Calculated properties

HSE06 + SOC gives holes in tetragonal MgZn₂BeO₄ in I4̄2m a peak τ-scaled power factor σS²/τ at room temperature of 13 ×10¹⁰ W/(m K² s), a peak τ-scaled power factor σS²/τ at 600 K of 42 ×10¹⁰ W/(m K² s) and a peak τ-scaled power factor σS²/τ at 900 K of 62 ×10¹⁰ W/(m K² s). HSE06 predicts that holes in perovskite HoScO₃ has a peak τ-scaled power factor σS²/τ at room temperature of 8.2 ×10¹⁰ W/(m K² s), a peak τ-scaled power factor σS²/τ at 600 K of 25 ×10¹⁰ W/(m K² s) and a peak τ-scaled power factor σS²/τ at 900 K of 34 ×10¹⁰ W/(m K² s).